Simulation summary

With DFT (r2SCAN), we obtain for an O atom (bonded to 2 In and 1 Ga; to 3 In and 1 Ga without the defect; 3.80 Å from the defect) at an O vacancy holding one H (charge -1; as H on metal; the missing O was bonded to 3 In and 1 Ga; nearest metals In at 2.1 Å, Ga at 2.2 Å, In at 2.5 Å, In at 2.7 Å and In at 3.7 Å) in amorphous InGaO_x (In/Ga = 3/1) (remark: such values missed their lab check; a learned potential made the glass; it may ionize in a larger cell; metals trap two of the electrons, and in HSE06 such forms are almost never as stable as charge +1) an electric quadrupole coupling constant C_Q of the O-17 nucleus of -3.94 MHz and an asymmetry parameter η of the electric field gradient tensor of 0.83.

With r2SCAN+rVV10, we obtain for the clean TiN(100) surface after uptake of 11.2 Br atoms/nm² (in-plane supercell area: 0.71 nm2) (remark: a rebuilt layer, which a real surface needn't reach; from a provisional projection) a mean ICOHP per Br–Ti bond, added Br with 1 Ti neighbours of -4.40 eV and a mean ICOBI per Br–Ti bond, added Br with 1 Ti neighbors of 1.08.

With r2SCAN+rVV10//rev-vdW-DF2, we obtain for *CH3CHO + *O → *CH2CHO + *OH on Mo(110) (remark: the same calculation in rev-vdW-DF2 missed its lab check) an activation energy relative to the separately adsorbed reactants of 1.44 eV.

With PBE0-D3(BJ)//ωB97X-D3(BJ), we obtain for the gas-phase dissociative ionization e⁻ + CrF → Cr + F⁺ + 2 e⁻ (remark: not checked against measurements) a minimum energy thermochemically required for the reaction at 0 K of 22.19 eV.

Calculations on a stepped W(110) surface with a single Ta adatom at a close-packed step with r2SCAN+rVV10 (remark: this method missed its lab check on metal adatoms; the slab's magnetism may be an artefact) yield an adatom adsorption energy at the lower step edge, referenced to the isolated atom (negative if bound) of -8.314 eV.

Calculations on the (C_{O}–S_{O}) defect complex in low quartz (SiO2) (charge +1, C1 symmetry, local vibrational mode: the only one, in a phonon gap) with RPBE at r2SCAN's lattice (remark: its lab check passed, but had no case like this) yield a wave number within the harmonic approximation of 954 1/cm.

Calculations on Al(C2H5)2F adsorbed on Al-terminated γ-TiAl(110) with optB88-vdW//rev-vdW-DF2 (remark: the same calculation in rev-vdW-DF2 missed its lab check) yield a binding energy to the surface (negative if bound) of -1.61 eV and a ΔEf [Al(s), CH4(g), HF(g), H2(g) reference] of -0.35 eV.

With DFT (r2SCAN), we obtain for the Li_{i} defect in N1 Ta2 [#162] (remark: not checked against measurements) a Li defect formation energy (reference: elemental bulk Li) of 4.17 eV.